Calculations on orthorhombic barium disilicide with r2SCAN yield a density of 3.63 g/cm³, an energy above competing phases of -30 meV/atom and a cohesive energy of 4.25 eV/atom. Experimentally, it has a density of 3.54 g/cm³ (orthorhombic BaSi2 type). With r2SCAN, we obtain for orthorhombic KGaO₂ (potassium metagallate) (space group Pbca) a density of 3.88 g/cm³, an energy above competing phases of -126 meV/atom and a cohesive energy of 4.36 eV/atom. Measurements on it find a density of 3.78 g/cm³. Calculations on orthorhombic hafnium tungsten nitride (HfW₂N₄) (space group Pbcm) with r2SCAN yield a density of 12.71 g/cm³ and a cohesive energy of 7.07 eV/atom. With PBEsol, we obtain for zeta-C₃Ta₄ (space group R3̄m) a density of 14.87 g/cm³, an energy above competing phases of 39 meV/atom and a states at Fermi level of 0.31 per eV per atom. With r2SCAN, we obtain for Ba3Al2O5Te (space group P213) a density of 4.69 g/cm³, an energy above competing phases of 92 meV/atom and a cohesive energy of 5.64 eV/atom. With HSE06, we obtain for trigonal ordered In₀.₁₂₅Ga₀.₈₇₅N (space group P3m1) a density of 6.34 g/cm³ and an energy above competing phases of 84 meV/atom. Calculations on monoclinic SSe₅ (space group C2) with r2SCAN+D4 yield a density of 4.35 g/cm³ and an energy above competing phases of 18 meV/atom. Calculations on rhombohedral iron chromium oxide (FeCrO₃) (space group R32) with r2SCAN+U yield a density of 5.20 g/cm³ and an energy above competing phases of 21 meV/atom. Experiment gives FeCrO3 (R-3c) a density of 5 g/cm³. With r2SCAN, we obtain for orthorhombic BaGeSi (space group Pmn2₁) a density of 4.38 g/cm³, an energy above competing phases of 1 meV/atom and a cohesive energy of 4.07 eV/atom. With r2SCAN, we obtain for orthorhombic NiTe₂ (nickel ditelluride) (space group Pnma) a density of 7.60 g/cm³, an energy above competing phases of 27 meV/atom, a cohesive energy of 3.26 eV/atom and a states at Fermi level of 0.50 per eV per atom. In experiments on NiTe2 (P-3m1), the density is 7.72 g/cm³ (directly measured). With r2SCAN+rVV10, we obtain for rhombohedral CoGe₆Na₉O₁₈ (space group R3) (ISPIN = 1) a density of 3.95 g/cm³ and a cohesive energy of 4.53 eV/atom. With r2SCAN+rVV10, we obtain for trigonal CaI₂Te₃Y₃ (space group P3m1) a density of 5.37 g/cm³, an energy above competing phases of 34 meV/atom, a cohesive energy of 4.49 eV/atom and a states at Fermi level of 0.33 per eV per atom. Calculations on Ba2GeO4 (space group P21/c) with r2SCAN yield a density of 5.73 g/cm³, an energy above competing phases of -64 meV/atom and a cohesive energy of 5.48 eV/atom. When Ba2GeO4 (orthorhombic, Pnma) is measured, the density is 5.71 g/cm³. With r2SCAN, we obtain for ZnMnS2 (space group P-4m2) a density of 3.75 g/cm³, an energy above competing phases of 10 meV/atom and a cohesive energy of 3.68 eV/atom. With r2SCAN, we obtain for monoclinic bismuth titanium niobium oxide (Bi₂TiNbO₇) (space group C2) a density of 7.48 g/cm³, an energy above competing phases of 121 meV/atom, a cohesive energy of 5.48 eV/atom and a states at Fermi level of 0.13 per eV per atom. Calculations on cubic lanthanum magnesium silicide (La₆Mg₂₃Si) (space group Fm3̄m) with r2SCAN yield a density of 2.99 g/cm³, an energy above competing phases of -7 meV/atom, a cohesive energy of 2.43 eV/atom and a states at Fermi level of 0.66 per eV per atom.